First-principles data

| Compound | System | Method | Remark | Result |
|---|---|---|---|---|
| aqueous cleavage of the Ti-N bond of Ti(NH2)3-NHTi(NH2)3 (a cluster model of a nitrogen-rich nitride of Ti) by acid hydrolysis with H3O⁺ | 1 M etchant, +3 explicit H2O, hydrolytic cleavage | ωB97M-V/C-PCM//B3LYP-D4 | this method missed its lab check; the metal has fewer neighbors than in many solids, so may react far more easily than its film; the metal may hold too few waters; ωB97M-V's barriers on metals are below measured ones; forms with a further bridge, which can be much lower, were left out | log10 of the Eyring rate per bond in s⁻¹ (25 °C, 1 mol/L of etchant) 4.2 |
| the aqueous cleavage of the Si-Si bond of Si(SiH3)F2-SiH3 (a cluster model of silicon) by F⁻ | 4 further explicit waters, etchant at 1 mol/L, associative path | DLPNO-CCSD(T)/CBS//B3LYP-D4 plus ωB97M-V/SMD solvation | this method missed its lab check; the change with temperature is unreliable | log10 of the Eyring rate per bond in s⁻¹ (80 °C, 1 mol/L of etchant) 2.3 |